{"formula": "gaseous Li(dmp)", "case": "dmp: 3-dimethylaminopropyl", "xc": "PBE0-D3(BJ)", "coordination bond length Li-C, central atom to ligand [Å]": 1.990, "coordination bond length Li-N, central atom to ligand [Å]": 2.013, "IAO atomic charge at the Li center [e]": 0.76, "Bader charge of the central Li atom [e]": 0.88}